Simulation summary

Calculations on V_O–2H complex near the interface of a-Al2O3 on a-InGaZn4O7 (6.4 Å into the amorphous InGaZn4O7 from interface 1) with r2SCAN (remark: one site in one model; one charge is only metastable; the glass itself may hold the carrier; the passivant doesn't stay bonded at the defect; includes a wider rearrangement of the stack; the same calculation in HSE06 missed its lab check) yield an ε(+4/+3) − E_VBM, a-InGaZn4O7 of 1.74 eV.